Calculated properties

Within r²SCAN with HSE06 band edges, MoSi2 on CdS(000-1) (remark: this method failed a lab check: a barrier's change between two contacts on one III–V crystal; this method failed a lab check: a barrier's change between two nitrides or other such compounds on Si or Ge) is found to have an E_c − E_F at the interface of 0.00 eV and an E_F − E_v at the interface of 2.16 eV.
Within r²SCAN+rVV10 with HSE06 band edges, a film of NiAl(110) on Y3Al5O12(110) (remark: this method failed a lab check: a barrier's change between two metals on one substrate) is found to have an E_c − E_F at the interface of 2.38 eV and an E_F − E_v at the interface of 3.87 eV.